Computed values

compound	space group	theory	remark	alloy formation enthalpy from the C2/m parent compounds BaBiBS4 and SrBiBS4 [meV per atom]
B2BaBi2S8Sr	Cm	LDA	doubtful: it includes the strain energy of another functional's geometry	1.315